Computed values

PBEsol on r2SCAN geometries predicts that a Co-on-Ti substitution (CoTi) in TiN (space group Fm-3m) (remark: not checked against measurements) has a Co impurity formation energy, referenced to bulk Co and bulk Ti of 4.41 eV.
RPBE on rescaled rev-vdW-DF2 geometries predicts that a single Ni-for-Ta substitution 3.3 Å under the terminating Si plane of TaSi2(10-12) (remark: the same calculation in rev-vdW-DF2 missed its lab check on pure metals) has a substitution energy relative to bulk Ta and ferromagnetic bulk Ni of 1.64 eV and an E_seg (vs. equivalent site 4.2 Å deep, negative when this site is preferred) of -0.63 eV.
PBE0-D3(BJ)//ωB97X-D3(BJ) gives the addition channel of the gas-phase WOCl4 + BH3 reaction leading to WH(BH2O)Cl4 (remark: not checked against measurements) a singlet TS enthalpy at 298 K with respect to the isolated reactants (step 2 of 2) of -23.5 kJ mol⁻¹.
HSE06 ΔSCF on r2SCAN+rVV10 geometries predicts that a C atom (in C6H15O3Si; bonded to 2 H, O and C; one of 3 alike) of reacted Si(OEt)4 (split into C6H15O3Si (on O and Zn) and C2H5O (on Zn)) on pristine surface of amorphous InGaZnO4 (θ = 0.86 nm⁻²) (remark: not checked against measurements; one small patch, and a learned potential made the glass; other products may be lower) has a core-level C 1s binding-energy shift (relative to C bonded to 2 H, O and C in gaseous Si(OEt)4) of 0.58 eV.
HSE06 on r2SCAN geometries predicts that a Ga atom (bonded to 4 O; 2.43 Å from the defect) at interstitial H (charge -1; as a hydroxyl; nearest metals Ga at 2.4 Å, In at 2.5 Å, In at 2.6 Å, Zn at 2.7 Å and In at 3.0 Å) in amorphous phase of In-Ga-Zn-O with 2:1:1 cation stoichiometry (remark: such values missed their lab check; a learned potential made the glass; it may ionize in a larger cell; metals trap two of the electrons, and in HSE06 such forms are almost never as stable as charge +1) has a ⁷¹Ga NMR quadrupolar coupling parameter C_Q of 13.9 MHz.
r2SCAN predicts that N on Ga's site in wurtzite GaN (space group P63mc) (net spin 1 μB at charge +3 and 0 μB at charge +2) (remark: one charge would lose its carrier to a band; from an extrapolated curve; such barriers missed their lab check, and real ones can be far lower) has a height of the crossing point above the initial-state minimum in the configuration coordinate diagram, electron capture at q = +3 of 1.92 eV, an activation barrier for capture of an electron at charge +3, Marcus model of 1.61 eV and a Marcus barrier height for hole trapping at the defect with charge +2 of 0.25 eV.
LAK + Boltzmann transport with a constant relaxation time predicts that LiTl (space group Pm-3m) (r2SCAN lattice parameters and atomic positions) (remark: the same calculation in r2SCAN missed its lab check on Hall coefficients for a constant mean free path) has an ordinary RH (295 K, B → 0) of -0.027 ×10⁻¹⁰ m³/C.
ωB97M-V/SMD//B3LYP-D4 gives the aqueous cleavage of the Si-O bond of Si(NHSiH3)(OSiH3)(OH)-OSiH3 (a cluster model of silicon oxynitride) by water (3 further explicit waters, in pure water, associative path) (remark: this method missed its lab check) an electronic energy ΔE of the third reaction intermediate (adduct) measured from the separated reactants of 9.8 kJ mol⁻¹, an electronic energy change from the isolated reactants to the fourth TS (cleavage of the silicon–oxygen bond) of 12.6 kJ mol⁻¹ and an Eel(product complex) − Eel(separated reactants) of -25.0 kJ mol⁻¹.
RPBE on r2SCAN geometries predicts that interstitial Ge in amorphous Ti37Al27C36 (relaxed from the largest voids, site-averaged) (remark: the same calculation in r2SCAN missed its lab check; a learned potential made the glass; other atoms move most in some hops; single hops understate the barrier to diffusion) has a minimum single-hop barrier of 0.87 eV and an insertion energy at the transition state of the easiest hop, with respect to bulk Ge of 1.40 eV.
scalar-relativistic r2SCAN gives an isolated neutral Be–Ir atom pair (unrestricted formalism, lowest electronic state obtained) a ⟨S²⟩ at 0.15 Å of 0.75, a ⟨S²⟩ at 0.2 Å of 0.75, a ⟨S²⟩ at 0.25 Å of 0.75, a ⟨S²⟩ at 0.3 Å of 0.75, a ⟨S²⟩ at 0.35 Å of 0.75 and a ⟨S²⟩ at 0.4 Å of 0.75.
r2SCAN on HSE06 geometries gives a vacancy of O in hexagonal La2O3 (space group P-3m1) (charge -1, spin 1/2, on the O site with 6 La at a mean 2.73 Å, about C3v symmetry) (remark: this charge is never the stable one; the defect's images may have set the spin's place) a total spin population on the La atoms of 0.55 electrons and a total spin population on the O atoms of 0.45 electrons.
ωB97M-V/SMD//B3LYP-D4 gives the reaction of HF2⁻(aq) with the low-k SiOCH model cluster Si(CH3)(OH)2-OSi(OH)3 that cleaves the Si–O bond (associative attack at 1 molar etchant, with 3 more water molecules included explicitly) (remark: this method missed its lab check) an Eel(product complex) − Eel(separated reactants) of -83.2 kJ mol⁻¹.
r2SCAN+rVV10 on r2SCAN geometries predicts that a single Ir atom inserted into an amorphous SiCN:H network with 39 at.% H (-1 charge state, Fermi level at the middle of the gap, averaged over supercells using the most stable site in each) (remark: not checked against measurements; the glass is a bond-switching model) has a heat of solution relative to bulk Ir of 1.94 eV and a solution energy (atomic Ir reference) of -5.64 eV.
a collision-limit estimate on ωB97M(2)//PBE0-D3(BJ) predicts that the gas-phase reaction V(NtBu)Et3 → V(NtBu)Et2 + Et (remark: not checked against measurements) has a log10 k∞ (s⁻¹), upper bound, 200 °C of -7.1, a log10 k∞ (s⁻¹), upper bound, 300 °C of -2.4 and a log10 k∞ (s⁻¹), upper bound, 400 °C of 0.8.
HSE06 (partly with r2SCAN force constants) + T-matrix and Boltzmann transport gives an Au-on-Ga substitution (AuGa) in β-Ga2O3 (Ga_oct site, charge state +2, n_def = 1 × 10²⁰ cm⁻³, scattering by free carriers not included) (remark: the same calculation in r2SCAN missed its lab check on dopants that give free carriers; the defect's scattering is probably a little low) a mean phonon relaxation rate due to defect scattering at 1.5 THz of 2.7 ns⁻¹, a mean phonon relaxation rate due to defect scattering at 2 THz of 11 ns⁻¹, a mean phonon relaxation rate due to defect scattering at 3 THz of 52 ns⁻¹, a mean phonon relaxation rate due to defect scattering at 4 THz of 66 ns⁻¹ and a mean phonon relaxation rate due to defect scattering at 6 THz of 82 ns⁻¹.
HSE06 on r2SCAN geometries predicts that an O atom (bonded to 2 In and 1 Zn; to 3 In and 1 Zn without the defect; 2.82 Å from the defect) at an O vacancy holding one H (charge +1; as H on metal; the missing O was bonded to 3 In and 1 Zn; nearest metals Zn at 1.8 Å, In at 2.1 Å, In at 2.5 Å, In at 2.6 Å and Zn at 3.6 Å) in amorphous phase of In-Ga-Zn-O with 3:1:2 cation stoichiometry (remark: such values missed their lab check; a learned potential made the glass) has a ¹⁷O C_Q of 5.13 MHz.
HSE06 on r2SCAN geometries predicts that an O atom (neighbours Ga at 1.78 Å (which has 3 O), Zn at 1.96 Å (5 O), Zn at 2.03 Å (4 O); 3.0 Å from the defect) at an O vacancy (charge +1; the missing O was bonded to 1 In and 3 Ga; nearest metals Ga at 1.6 Å, Ga at 1.8 Å, Ga at 2.3 Å, In at 2.4 Å and Ga at 3.2 Å) in amorphous phase of In-Ga-Zn-O with 1:3:2 cation stoichiometry (remark: a learned potential made the glass; this form is never the stable one in HSE06) has an integrated s spin density within the atom's PAW sphere of 0.004 electrons and a p spin population ρp inside the atom's PAW sphere of 0.091 electrons.
LDA gives tetragonal P42/nmc ZrO2 with Pb substituting 6.25% of the cation sites and charge-compensating vacancies on 3.12% of the O sites (fully relaxed Zr30Pb2O62 supercell, one special quasi-random structure) (remark: the same calculation in r2SCAN+rVV10 missed its lab check) a relative energy (polar Pca2_1 phase = 0) of -4.3 meV per formula unit.
rev-vdW-DF2 gives *CH3CCH → *CH3CC + *H on NbSi2(10-12) (Si-terminated) (remark: not checked against measurements) a reaction energy for separately adsorbed reactants and products of -0.16 eV.
rev-vdW-DF2 predicts that the decomposition of surface-bound N2H4 to surface-bound NH2NH and hydrogen adatom on Rh(211) (remark: this method missed its lab check) has a barrier height from the adsorbed reactant to the transition state of 0.73 eV and an energy of the activated complex relative to the reactant in the gas phase of -1.06 eV.
transition-state theory on RPBE//r2SCAN+rVV10 gives the reaction H* + H* → H2(g) (recombinative desorption) at two bonded surface atoms (Al-H and N-H) on AlN (11-20) surface, otherwise clean (cell cross-section 1.07 nm² parallel to the surface) (remark: r2SCAN+rVV10 missed its lab check on barriers) a log10(k/s⁻¹) at 1100 °C of 7.9, a log10(k/s⁻¹) at 1350 °C of 8.7 and a log10(k/s⁻¹) at 1600 °C of 9.3.
PBEsol ΔSCF on r2SCAN+rVV10 geometries gives a Cl atom (no bond to the surface; accepting 2 H bonds from N) of reacted HCl (split into Cl (with no bond to the surface) and H (on N)) on dimerized Si(100) (2×1) fully covered by NH2/H pairs, one per dimer, with the NH2 groups in line along one side of the row (θ = 0.85 nm⁻²) (remark: other products may be lower) a Cl 2p3/2 core ionization energy (relative to the vacuum level of the surface with no adsorbate, calibrated using one experimental peak) of 201.30 eV.
RPBE//r2SCAN+rVV10 gives the reaction O-H* + (O)2Sn(NMe2)2* → (O)3Sn(NMe2)* + HNMe2 (later ligand exchange; following O-H* + Sn(NMe2)4 → O-Sn(NMe2)3* + HNMe2 and then O-H* + O-Sn(NMe2)3* → (O)2Sn(NMe2)2* + HNMe2; the grafted Sn is bonded to two O of the surface) on hydroxylated rutile SnO2 (110) surface with terminal and bridging OH densities of 4.7 and 4.7 nm⁻² respectively (cell cross-section 1.29 nm² parallel to the surface) (remark: not checked against measurements; charge probably enters the slab's conduction band, so it's sensitive to the k-mesh and method; sensitive to the slab's thickness; the proton has already passed before the step; the starting fragment isn't quite the equation's) a surface reaction energy excluding product desorption of 1.01 eV and a product desorption energy of 0.03 eV.
HSE06 on r2SCAN geometries gives an O atom (bonded to 3 Ga; 1.99 Å from the defect) at interstitial H (charge +1; as a hydroxyl; nearest metals Ga at 2.4 Å, Ga at 2.6 Å, In at 2.7 Å, Ga at 2.9 Å and Ga at 3.6 Å) in amorphous In-Ga oxide (In:Ga = 1:5) (remark: such values missed their lab check; a learned potential made the glass) a ¹⁷O C_Q of -3.57 MHz.